α-cristobalite SiO2(101) with 4.9 single silanols per nm², surface O atom (bonded to Si, and to Hf of the adsorbate; 0.4 Å below the adsorbate-free surface's top heavy atom) beside the adsorbed product of the step O-Hf(NEtMe)3* + HCOOH → O-Hf(NEtMe)2(O2CH)* + HNEtMe (earlier: Hf(NEtMe)4 binds at O-H and loses NEtMe as HNEtMe), coverage 0.61 per nm² by r²SCAN ΔSCF on r²SCAN+rVV10 geometries (remark: its lab check passed, but had no case like this; the product may have lower forms) -> E_B(O 1s) (adsorbate-free surface E_vac = 0, calibrated to one experimental line) 536.78 eV, O 1s binding energy shift relative to the substrate peak -1.19 eV, O 1s initial-state shift vs. the substrate line -0.50 eV, O 1s final-state shift vs. the substrate line -0.69 eV
aminated monoclinic HfO2(001) slab with 3.8 NH2 and 3.8 OH per nm², both in bridge sites, surface O atom (bonded to 2 Hf, and to W of the adsorbate; 0.2 Å below the adsorbate-free surface's top heavy atom) beside reacted WF6 (split into F5H2NW (with NH2 from the slab, on Hf and O) and F (on Hf)), coverage 0.95 × 10¹⁴ cm⁻² by r²SCAN ΔSCF on r²SCAN+rVV10 geometries (remark: its lab check passed, but had no case like this; the surface is metastable, as it has a lower form; other products may be lower) -> E_B(O 1s) (adsorbate-free surface E_vac = 0, calibrated to one experimental line) 535.16 eV, O 1s binding energy shift relative to the substrate peak 0.45 eV, O 1s initial-state shift vs. the substrate line 0.33 eV, O 1s final-state shift vs. the substrate line 0.12 eV